Calculated properties

At the r2SCAN+rVV10 with independent particles and HSE06's gap, where absorption reaches 1 per μm level, GaO (space group P6<sub>3</sub>/mmc) (remark: by direct transitions alone, 0.21 eV above the indirect gap) shows an E(α = 1 μm⁻¹) of 2.39 eV.